DFT results

Formula  System  Functional  Remark  Result
BH* on Cu(111)  surface cell area 0.9 nm²  optB88-vdW//rev-vdW-DF2  at best metastable in rev-vdW-DF2  E_f per adsorbate at 17.7 nm⁻² (average, referenced to BH3(g) and H2(g)) -0.87 eV; E_f per adsorbate at 22.2 nm⁻² (average, referenced to BH3(g) and H2(g)) -0.69 eV
overlayer of CH3CH(CH2)CH3 on Al-terminated RuAl(100)  surface cell area 1.07 nm²  optB88-vdW//rev-vdW-DF2  not checked against measurements; a forced packing, past saturation  E_f per adsorbate at 6.5 nm⁻² (average, referenced to CH4(g) and H2(g)) 2.89 eV; E_f per adsorbate at 8.4 nm⁻² (average, referenced to CH4(g) and H2(g)) 4.97 eV
H-covered W(110) surface (atomic H adlayer)  surface cell area 1.14 nm²  rev-vdW-DF2  -  mean reaction energy per adsorbate for forming the adlayer from H2(g), at 16.7 nm⁻² -0.66 eV; mean reaction energy per adsorbate for forming the adlayer from H2(g), at 22.0 nm⁻² -0.50 eV; mean reaction energy per adsorbate for forming the adlayer from H2(g), at 23.7 nm⁻² -0.45 eV
NH* on Pt(111)  surface cell area 1.29 nm²  r2SCAN+rVV10//rev-vdW-DF2  the surface itself rearranges  E_f per adsorbate at 9.3 nm⁻² (average, referenced to NH3(g) and H2(g)) 0.96 eV; E_f per adsorbate at 11.7 nm⁻² (average, referenced to NH3(g) and H2(g)) 1.19 eV